{"formula": "Σ77 (645)[11-2] symmetric tilt grain boundary in diamond-cubic Si", "xc": "PBEsol", "remark": "from thin grains and few k-points, so it can be tenths of an eV off; may depend on the cell's size", "highest occupied level relative to the bulk valence band maximum [eV]": -0.01, "lowest empty level relative to the bulk CBM [eV]": 0.06}
{"formula": "(031) twin plane in monoclinic HfO₂", "xc": "r²SCAN", "remark": "from thin grains and few k-points, so it can be tenths of an eV off", "highest occupied level relative to the bulk valence band maximum [eV]": 0.23, "lowest empty level relative to the bulk CBM [eV]": -0.36}
{"formula": "the (312) twin boundary in rutile SnO2", "xc": "PBEsol", "remark": "from thin grains and few k-points, so it can be tenths of an eV off; the two grains' band edges are offset, which narrows the gap; a lower structure may exist; may depend on the cell's size", "highest occupied level relative to the bulk valence band maximum [eV]": 0.38, "lowest empty level relative to the bulk CBM [eV]": -0.19}
{"formula": "the Σ43 (335)[1-10] symmetric tilt grain boundary in diamond-cubic C", "xc": "PBEsol", "remark": "from thin grains and few k-points, so it can be tenths of an eV off", "highest occupied level relative to the bulk valence band maximum [eV]": -0.26, "lowest empty level relative to the bulk CBM [eV]": -0.30}
{"formula": "the (-311) twin boundary in β-Ga2O3", "xc": "PBEsol", "remark": "from thin grains and few k-points, so it can be tenths of an eV off; the two grains' band edges are offset, which narrows the gap", "highest occupied level relative to the bulk valence band maximum [eV]": 0.22, "lowest empty level relative to the bulk CBM [eV]": -0.05}
{"formula": "Σ5 (210)[001] symmetric tilt grain boundary in rutile TiO2", "xc": "r²SCAN", "remark": "from thin grains and few k-points, so it can be tenths of an eV off; may depend on the cell's size; a lower structure may exist", "highest occupied level relative to the bulk valence band maximum [eV]": -0.10, "lowest empty level relative to the bulk CBM [eV]": 0.00}
{"formula": "Σ35 (513)[11-2] symmetric tilt grain boundary in rock-salt MgO", "xc": "r²SCAN", "remark": "from thin grains and few k-points, so it can be tenths of an eV off; the two grains' band edges are offset, which narrows the gap", "highest occupied level relative to the bulk valence band maximum [eV]": 0.03, "lowest empty level relative to the bulk CBM [eV]": -1.17}